Computed values

Q: What does r2SCAN give for CuGaTeS (Cc)?
A: The root-mean-square displacement of tellurium atoms along a at 298 K is 0.093 angstrom, the rms displacement of Te along the b axis at 298 K is 0.091 angstrom, the 298 K rms displacement ⟨u_c²⟩^(1/2) of tellurium atoms is 0.096 angstrom, the root-mean-square displacement of sulfur atoms along a at 298 K is 0.094 angstrom, the rms displacement of S along the b axis at 298 K is 0.093 angstrom and the 298 K rms displacement ⟨u_c²⟩^(1/2) of sulfur atoms is 0.092 angstrom.